When a Zn atom (neighbours O at 1.85, 1.90, 2.06 and 2.10 Å; nearest metal Zn at 2.93 Å) in low-density a-InGaZnO$_{4}$ (ρ = 5.24 g/cm³) (melt-quench model no. 4, without defects) is calculated with DFT (r2SCAN) (remark: not checked against measurements; a learned potential made the glass), the initial-state zinc 1s core-electron binding energy minus its mean value in the film without defects is -0.08 eV.
We ran DFT (r2SCAN) on a Zn atom (bonded to 4 O; 3.70 Å from the defect) at an O vacancy (charge +2; the missing O was bonded to 2 In and 2 Zn; nearest metals Zn at 2.0 Å, Zn at 2.4 Å, In at 2.4 Å, In at 2.7 Å and Zn at 3.0 Å) in amorphous indium gallium zinc oxide with an atomic ratio of In:Ga:Zn = 5:1:6 (remark: not checked against measurements; a learned potential made the glass; without the cell's charged background, about 0.2 eV higher per unit of positive charge; with the core hole its sign may differ) and found that its initial-state zinc 1s core-electron binding energy minus its mean value in the film without defects is 0.32 eV and its defect-induced initial-state shift in the Zn 1s binding energy of the same atom is 0.27 eV.